tetragonal SiWO5 in No. 107 was studied in DFT-PBE, where its ρ_calc equals 4.611 g cm⁻³, its mean nearest-neighbor separation equals 1.727 angstrom, its length of lattice vector a equals 4.943 angstrom, its unit-cell edge length c equals 8.603 angstrom and its mean Si-site bond distance (CN = 5) equals 1.717 angstrom.

Within DFT-PBEsol, hexagonal lanthanum platinum silver germanide (La2PtAgGe2) in No. 187 is found to have a ρ_calc of 8.995 g cm⁻³, a mean nearest-neighbor separation of 2.781 angstrom, a length of lattice vector a of 4.477 angstrom, a unit-cell edge length c of 7.722 angstrom and a mean Ag-site bond distance (CN = 3) of 2.585 angstrom.

cubic Nb7Mo intermetallic in No. 200 was studied in DFT-PBEsol, where its ρ_calc equals 8.848 g cm⁻³, its mean nearest-neighbor separation equals 2.646 angstrom, its length of lattice vector a equals 5.193 angstrom and its avg. 1NN shell distance (Nb site) equals 3.004 angstrom.

Within PBE+D3(BJ), cubic gallium monosulfide in No. 225 is found to have a ρ_calc of 4.805 g cm⁻³, a mean nearest-neighbor separation of 2.601 angstrom, a length of lattice vector a of 5.201 angstrom and a shortest Ga nearest-neighbor distance of 2.601 angstrom. In experiments on GaS (hexagonal, P63/mmc), the density is 3.75 g/cm³.

tetragonal sodium lithium zinc sulfide (NaLiZnS2) in No. 119 was studied in DFT-PBEsol, where its ρ_calc equals 2.891 g cm⁻³, its mean nearest-neighbor separation equals 2.534 angstrom, its length of lattice vector a equals 3.820 angstrom, its unit-cell edge length c equals 12.55 angstrom and its mean Na-site bond distance (CN = 8) equals 3.216 angstrom. Experimentally, NaLiZnS2 (P-3m1) has a density of 2.885 g/cm³ (calculated from X-ray cell).

Mg14ZnGa in Amm2 was studied in DFT-PBE, where its ρ_calc equals 2.264 g cm⁻³, its mean nearest-neighbor separation equals 3.052 angstrom, its length of lattice vector a equals 10.08 angstrom, its length of lattice vector b equals 6.359 angstrom, its unit-cell edge length c equals 10.88 angstrom and its mean Ga-site bond distance (CN = 12) equals 3.092 angstrom.

Within DFT-PBEsol, tetragonal strontium titanium lead oxide (Sr2TiPbO6) in No. 123 is found to have a ρ_calc of 6.508 g cm⁻³, a mean nearest-neighbor separation of 2.138 angstrom, a length of lattice vector a of 4.072 angstrom, a unit-cell edge length c of 8.100 angstrom and a mean Pb-site bond distance (CN = 6) of 2.078 angstrom.

Within DFT-PBEsol, monoclinic iridium palladium nickel silicide (Ir2PdNiSi4) in No. 6 is found to have a ρ_calc of 10.00 g cm⁻³, a mean nearest-neighbor separation of 2.373 angstrom, a length of lattice vector a of 5.390 angstrom, a length of lattice vector b of 3.413 angstrom, a unit-cell edge length c of 5.973 angstrom and a ∠(a, c) of the conventional cell of 90.36 deg.

WMo2N3 in C2/m (C2/m order with 33% unlike pairs) was studied in DFT-r2SCAN, where its ρ_calc equals 11.51 g cm⁻³, its mean nearest-neighbor separation equals 2.167 angstrom, its length of lattice vector a equals 12.46 angstrom, its length of lattice vector b equals 2.847 angstrom, its unit-cell edge length c equals 7.555 angstrom and its ∠(a, c) of the conventional cell equals 115.9 deg.

SiGe in Pmma was studied in DFT-r2SCAN, where its ρ_calc equals 3.920 g cm⁻³, its mean nearest-neighbor separation equals 2.385 angstrom, its length of lattice vector a equals 3.921 angstrom, its length of lattice vector b equals 3.926 angstrom, its unit-cell edge length c equals 5.544 angstrom and its mean Si-site bond distance (CN = 4) equals 2.385 angstrom.

Within DFT-PBEsol, LaN3O9 in C2221 is found to have a ρ_calc of 2.549 g cm⁻³, a mean nearest-neighbor separation of 1.393 angstrom, a length of lattice vector a of 10.55 angstrom, a length of lattice vector b of 11.67 angstrom, a unit-cell edge length c of 6.878 angstrom and a mean N-site bond distance (CN = 4) of 1.561 angstrom.

Within DFT-PBE, tetragonal strontium scandium tantalum oxide (Sr2ScTaO6) in No. 123 is found to have a ρ_calc of 6.045 g cm⁻³, a mean nearest-neighbor separation of 2.150 angstrom, a length of lattice vector a of 4.071 angstrom, a unit-cell edge length c of 8.239 angstrom and a mean Ta-site bond distance (CN = 6) of 2.009 angstrom.